1. Al2Cu4Rh4Nb3Ti3 in Fmm2: GGA-PBEsol V/N 14.4 Å³/atom
2. CuAuBa2 in R3m: DFT-LDA V/N 33.9 Å³/atom
3. CuNiPtTa in I-4m2: r²SCAN V/N 13.7 Å³/atom
4. ordered Rb0.75K0.25Na0.5Li0.5Te in Fmm2: HSE V/N 34.7 Å³/atom
5. Zn3Li3Cu8 in C2/m: r²SCAN V/N 12.0 Å³/atom
6. YSc2N3 in P21/m: GGA-PBEsol V/N 12.2 Å³/atom
7. Al3IrTa2 in P6_3/mmc: r²SCAN V/N 15.2 Å³/atom
8. MoNbCr2N4 in P3m1: GGA-PBEsol V/N 9.1 Å³/atom
9. V3GaC in Cmcm: r²SCAN V/N 12.0 Å³/atom
10. Pt5SbSi in P4/mmm: GGA-PBEsol V/N 15.9 Å³/atom
11. SrAs2S4 in P1: GGA-PBEsol V/N 24.9 Å³/atom
12. ordered Si0.5Ge0.25Sn0.25 in P2/m: PET-OMat-S (machine-learned potential) V/N 24.7 Å³/atom
13. Ni8RhIrW2 in P-4m2: MACE-MPA-0 (machine-learned potential) V/N 12.0 Å³/atom
14. Hg8BeMgS4Se6 in C2: GGA-PBEsol (remark: doubtful: it relaxed to a cell whose proportions differ from the given one's by over 8%) V/N 25.9 Å³/atom
15. NbTa2TiO8 in Pmm2: GGA-PBEsol V/N 17.1 Å³/atom
16. ordered Ni3Zn0.5Cd0.5O7 in R3: HSE V/N 10.8 Å³/atom
17. Cu3Pt in R-3m: MACE-MPA-0 (machine-learned potential) V/N 13.2 Å³/atom
18. Co12IrRu3Nb8 in R-3m: r²SCAN V/N 13.2 Å³/atom
19. CsIBrF in I4/mmm: r2SCAN+rVV10 V/N 34.4 Å³/atom
20. Mn3Fe2Co3 in Pmm2: MACE-MPA-0 (machine-learned potential) V/N 10.8 Å³/atom
21. ordered AlAs0.25P0.75 in Pm-3m: rSCAN V/N 16.5 Å³/atom
22. InAl3Cu2Ag in Amm2: PET-OMat-S (machine-learned potential) V/N 16.4 Å³/atom
23. MoReVO8 in P3m1: r2SCAN+rVV10 V/N 14.6 Å³/atom
24. Ru3Sc4Si in P4/mmm: r²SCAN V/N 16.6 Å³/atom